Calculated properties

| formula | case | method | remark | C-O separation at the saddle point for the dissociating bond [Å] | magnitude of the TS imaginary frequency with the slab atoms held fixed [cm^-1] | net charge on the adsorbate at the saddle point (Bader partitioning) [e] | zero-point energy correction to the forward activation energy [eV] |
|---|---|---|---|---|---|---|---|
| CH₃O* → CH₃* + O* step on a η2-CuAl(001) slab with Al/Cu termination, Miller indices referred to axes b < c < a | - | rev-vdW-DF2 | - | 2.35 | 257 | -1.45 | -0.17 |
| reaction CH3OH* → CH3* + OH* on Ru(0001) precovered with 1.9 (MeCp) per nm² | 1.59 nm² cell | rev-vdW-DF2 | - | 2.11 | 451 | -0.40 | -0.17 |
| the reaction CH3OH* → CH3* + OH* on Mo(110) precovered with 8.0 O per nm² | 1.12 nm² cell | rev-vdW-DF2 | - | 2.25 | 258 | -0.34 | -0.18 |
| reaction CO* → C* + O* on Si/Ti-terminated C54-TiSi2(131) (axes a < b < c) | - | rev-vdW-DF2 | - | 1.93 | 492 | -2.71 | -0.06 |
| the reaction HCO* → CH* + O* on Si-terminated Mo3Si(110) precovered with 17.7 Si per nm² | 1.35 nm² cell | rev-vdW-DF2 | the surface itself rearranges; the search may have missed a lower arrangement of the layer | 1.74 | 433 | -2.35 | -0.05 |